Calculated properties

PBEsol+DMFT at 600 K run on monoclinic BiMnO₃ (bismuth manganite) [Cc], double counting: following, kelvin: 600 finished: magnetic ions' share of the states at the poorer edge of that gap = 67 %
PBEsol+DMFT at 600 K run on manganochromite (manganese chromite) finished: magnetic ions' share of the states at the poorer edge of that gap = 77 %
PBEsol+DMFT at 600 K run on MnP-type iron(II) sulfide, double counting: following, kelvin: 600 finished: magnetic ions' share of the states at the poorer edge of that gap = 82 %
PBEsol+DMFT at 600 K run on tetragonal LiNiO₂ (lithium nickel oxide) [I4₁/a], double counting: following, kelvin: 600 finished: magnetic ions' share of the states at the poorer edge of that gap = 0.0 %
PBEsol+DMFT at 600 K run on Li2TiS2 [P-3m1], double counting: following, kelvin: 600 finished: magnetic ions' share of the states at the poorer edge of that gap = 89 %
PBEsol+DMFT at 600 K run on tetragonal Cs₃CoCl₅ [I4/mcm] finished: magnetic ions' share of the states at the poorer edge of that gap = 69 %
PBEsol+DMFT at 600 K run on NaMnP [P4/nmm], double counting: following, kelvin: 600 finished: magnetic ions' share of the states at the poorer edge of that gap = 32 %
PBEsol+DMFT at 600 K run on rhombohedral LiLa₂RuO₆ [R3̄], double counting: following, kelvin: 600 finished: magnetic ions' share of the states at the poorer edge of that gap = 49 %
PBEsol+DMFT at 600 K run on Li2FeBr4 [Cmmm] finished: magnetic ions' share of the states at the poorer edge of that gap = 92 %
PBEsol+DMFT at 600 K run on monoclinic Y₂ZnFeO₆ [P2₁/c], double counting: following, kelvin: 600 finished: magnetic ions' share of the states at the poorer edge of that gap = 37 %
PBEsol+DMFT at 600 K run on tetragonal FeO (iron(II) oxide) [I4/mmm] finished: magnetic ions' share of the states at the poorer edge of that gap = 0.0 %
PBEsol+DMFT at 600 K run on K2FeO3 [Cmcm], double counting: following, kelvin: 600 finished: magnetic ions' share of the states at the poorer edge of that gap = 0.0 %